{"formula": "Ba2CaFeO6", "sg": "#225", "case": "(110) facet, 8.7 Å thick layer", "xc": "HSE06", "theoretical energy band gap [eV]": 0.00}